Simulation summary

Within RPBE//r²SCAN+rVV10, the reaction O-H* + Nb(NtBu)(NEt2)3 → O-Nb(NtBu)(NEt2)2* + HNEt2 (first ligand exchange) on SiO2(101) (α-cristobalite, 4.9 single silanols/nm²) (in-plane supercell area of 1.63 nm²) (remark: not checked against measurements) is found to have a reactant adsorption energy (negative if bound) of 0.43 eV, a reaction energy from separated reactants to separated products of -0.63 eV, an energy of reaction ΔEr at the most favourable site studied (reactants and products both separated) of -0.80 eV, a reaction energy from isolated reactants to adsorbed products (before desorption) of 0.56 eV and a gaseous product desorption energy of -1.19 eV.
W diffusion along the coincidence interface of Ru(0001) with Ti-terminated TiN(111) (matched at 16:13 surface cells, rotated by 13.9°, TiN strained by 0.3% and 0.3%) was studied in PBEsol (remark: the same calculation in r2SCAN missed its lab check; an idealized interface), where its relative energy of substitutional W, referenced to the most stable W state there equals 0.00 eV and its substitutional tungsten–ruthenium vacancy pair energy relative to the most stable tungsten state there equals 1.82 eV.